Computed values

PET-OMat-S (machine-learned potential) gives gold nickel phosphide (AuNiP) (P4/nmm, no. 129) a formation energy of -0.09 eV/atom.
DFT-HSE06 gives intermetallic SrCaAuAg (F4̄3m, no. 216) a formation energy of -0.45 eV/atom.
DFT-PBEsol gives silver zinc bromide (Ag₂ZnBr₄) (I4̄, no. 82) a formation energy of -0.65 eV/atom.
PET-OMat-S (machine-learned potential) predicts that Ga₂AlNSb₂ (P3m1, no. 156) has a formation energy of 0.17 eV/atom.
r2SCAN+SOC predicts that RuWCN (I41md) has a formation energy of 0.34 eV/atom.
PBEsol+D3(BJ) predicts that intermetallic Mg₂In (Immm, no. 71) (remark: doubtful: it includes the strain energy of another functional's geometry) has a formation energy of -0.11 eV/atom.
SG4 predicts that zirconium tantalum silicide (ZrTaSi) (I4/mmm, no. 139) has a formation energy of -0.80 eV/atom.
LDA+SOC gives aluminum gallium telluride (AlGaTe₅) (I4̄, no. 82) a formation energy of -0.24 eV/atom.
DFT (LDA) predicts that La3YO8 (Cm) (remark: doubtful: it includes the strain energy of another functional's geometry) has a formation energy of -3.31 eV/atom.
rSCAN predicts that SrInClBr₂ (P2₁/m, no. 11) (remark: doubtful: it includes the strain energy of another functional's geometry) has a formation energy of -1.92 eV/atom.
r2SCAN+rVV10 gives calcium copper oxide (Ca₃Cu₂O₅) (Immm, no. 71) a formation energy of -2.29 eV/atom.
Experiment gives AlAsO4 (P3121) a formation enthalpy of -1431.1 kJ/mol, or -2.4721 eV/atom (298.15 K). DFT-PBEsol gives AlAsO4 (P2/c) a formation energy of -2.03 eV/atom.